Computed values

MgGeO3, (110) film, about 8 Å thick, with S for the outermost O by r2SCAN-L → CBM depth below vacuum 5.07 eV